{"formula": "bixbyite In2O3", "case": "Zn atom occupying an In lattice site (Zn_In), charge 0, spin 1/2, on the In site with 6 O at a mean 2.19 Å, about C2 symmetry, nucleus: In with 6 O at 2.12 to 2.42 Å, 2.42 Å from the atom with the most spin, mean of 2 alike", "xc": "DD-PBE0 on HSE06 geometries", "remark": "a lower, rearranged state exists; the isotropic part lacks core polarization", "Fermi contact hyperfine parameter a of ¹¹⁵In [MHz]": -157, "b(¹¹⁵In) (A∥ = a + 2b) [MHz]": 2.04}